Simulation summary

## adsorbed InCl<sub>3</sub> on TMS-capped α-cristobalite SiO<sub>2</sub>(101), 2.4 O-TMS/nm² and 2.4 OH/nm², coverage 0.61 per nm², intact
r²SCAN+rVV10 results
remark: distant slab atoms move, so it may depend on the cell's size; one of several forms of this termination
shortest bond from adsorbate In to surface O: 2.23 Å
shortest hydrogen bond (O-H···Cl, from the surface's H to the acceptor): 2.49 Å
largest change in In-Cl bond length on adsorption: 0.040 Å